Compound & Case & Theory & Remark & Transition level above valence band of ZnO (+2/0) [eV] & Transition level below conduction band of ZnO (+2/0) [eV] & Transition level above valence band of amorphous Al2O3 (+2/0) [eV] & Transition level below conduction band of amorphous Al2O3 (+2/0) [eV] \\
\hline
near-interface oxygen vacancy in the a-Al$_2$O$_3$/ZnO(11-20) stack & 2.4 Å into the ZnO from interface 2, at a site bonded to 4 Zn & HSE & one site in one model; not converged with the cell's size; this method missed its lab check & 1.97 & 0.55 & 2.56 & 2.88 \\